Simulation summary

Formula, System, Theory, Remark, Molecular adsorption energy (negative if bound) [eV]
amorphous SiO2 surface bearing 4.1 OH groups per nm², "dicarbonyl(cyclopentadienyl)cobalt adsorbed on a full inhibitor layer of acetic acid (bound by AcOH + OH* → C2H3O2* + H2O; 3.4 per nm²), less one molecule per cell,, 1.45 nm² of surface per supercell", HSE06-D3(BJ)//r2SCAN+rVV10, not checked against measurements; one patch of a glass that a learned potential made; the slab has a lower form, -0.68
H–Si(110) (every top-layer Si singly H-terminated), "GeCl4 adsorbed, 1.25 nm² of surface per supercell", rev-vdW-DF2//r2SCAN+rVV10, not checked against measurements, -0.31
pristine Ru(10-10), "MoCl5 adsorbed on a full inhibitor layer of (dimethylamino)trimethylsilane (bound by SiMe3(NMe2) → SiC5H14N* + ½ H2; 2.2 per nm²), 0.92 nm² of surface per supercell", optB88-vdW//r2SCAN+rVV10, not checked against measurements; its electronic state is in doubt; r2SCAN+rVV10's magnetism here may be an artefact, -5.04
clean TiN(100) surface, "Mo(CO)6 adsorbed on a full inhibitor layer of (dimethylamino)dimethyl(octyl)silane (bound by SiMe2(nOct)(NMe2) → SiC12H28N* + ½ H2; 1.1 per nm²), less one molecule per cell,, 1.78 nm² of surface per supercell", optB88-vdW//r2SCAN+rVV10, not checked against measurements; its electronic state is in doubt, -1.60
amorphous Si3N4 with 4.3 NH2 and 4.3 NH per nm², "HfCl4 adsorbed on a full inhibitor layer of pinacolborane (bound by HBpin + H* → BC6H12O2* + H2; 1.7 per nm²), less one molecule per cell,, 1.16 nm² cell", rev-vdW-DF2//r2SCAN+rVV10, not checked against measurements; one patch of a glass that a learned potential made; the slab has a lower form, -1.79
"amorphous Al2O3 with 7.2 OH per nm², carrying the product of O-H* + RuCpEt(CO)2 → O-RuEt(CO)2* + CpH", "H2 adsorbed, 1.11 nm² of surface per supercell", optB88-vdW//r2SCAN+rVV10, not checked against measurements; one patch of a glass that a learned potential made; the precursor's own reaction is doubtful; the slab has a lower form, -0.08
pristine Co(0001), "H2 adsorbed on a full inhibitor layer of ethanol (bound by EtOH → C2H5O* + ½ H2; 5.4 per nm²), 1.47 nm² of surface per supercell", optB88-vdW//r2SCAN+rVV10, r2SCAN+rVV10 missed its lab check on layers' densities and losses; a bond of the adsorbed molecule is much longer than in the gas, 0.08
amorphous TiO2 surface bearing 4.1 OH groups per nm², "TiCl4 adsorbed on a full inhibitor layer of (dimethylamino)trimethylsilane (bound by SiMe3(NMe2) + H* → SiC3H9* + C2H7N; 3.4 per nm²), 1.46 nm² of surface per supercell", r2SCAN+rVV10, not checked against measurements; one patch of a glass that a learned potential made, -1.14